Computed values

1. Ag2O4SiZn in Pc: DFT-HSE06 theoretical smallest valence-to-conduction band separation at the same k-point 2.33 eV, theoretical SOC-corrected band gap 2.17 eV
2. BrPoSc in Pmmn: DFT-HSE06 theoretical smallest valence-to-conduction band separation at the same k-point 1.01 eV, theoretical SOC-corrected band gap 0.44 eV, theoretical min. direct gap (incl. SOC) 0.61 eV
3. Lu2O2Se in P63/mmc: DFT-HSE06 theoretical smallest valence-to-conduction band separation at the same k-point 2.98 eV, theoretical SOC-corrected band gap 2.81 eV, theoretical min. direct gap (incl. SOC) 2.81 eV
4. Cl3CsLi2 in Pbcn: DFT-HSE06 theoretical smallest valence-to-conduction band separation at the same k-point 6.89 eV, theoretical SOC-corrected band gap 6.88 eV
5. CrI6RbV in P312: DFT-HSE06 theoretical smallest valence-to-conduction band separation at the same k-point 1.64 eV, theoretical SOC-corrected band gap 1.59 eV
6. Cl6Fr2Se in Fm-3m: DFT-HSE06 theoretical smallest valence-to-conduction band separation at the same k-point 3.55 eV, theoretical SOC-corrected band gap 3.34 eV, theoretical min. direct gap (incl. SOC) 3.53 eV
7. Br3GeRb in R3m: DFT-HSE06 theoretical smallest valence-to-conduction band separation at the same k-point 1.26 eV, theoretical SOC-corrected band gap 1.20 eV [measured: Br3GeRb (perovskite): band gap 2.74 eV]
8. Br6KMgV in C2/c: DFT-HSE06 theoretical smallest valence-to-conduction band separation at the same k-point 2.68 eV
9. Tb2GeBr2 in P-3m1: r2SCAN+rVV10 (remark: 4f levels left out) theoretical smallest valence-to-conduction band separation at the same k-point 0.61 eV
10. Cl9P2Rb3 in P-3m1: DFT-HSE06 theoretical smallest valence-to-conduction band separation at the same k-point 2.59 eV, theoretical SOC-corrected band gap 2.53 eV
11. CaBiO2At in I4mm: DFT-HSE06 theoretical smallest valence-to-conduction band separation at the same k-point 2.33 eV, theoretical SOC-corrected band gap 1.09 eV, theoretical min. direct gap (incl. SOC) 1.15 eV
12. Li2N2Zr in P-3m1: DFT-HSE06 theoretical smallest valence-to-conduction band separation at the same k-point 3.54 eV, theoretical SOC-corrected band gap 2.76 eV